DFT results

With DFT-PBEsol, we obtain for a (112̄0) slab of LuLa (~11 Å thick, outermost La replaced by Ca) a mean distance to the closest neighbouring atom of 3.345 Å, a separation of the outermost nuclei along the surface normal of 9.585 Å and a separation between a replacement atom and the closest atom in the rest of the thin film of 3.616 Å.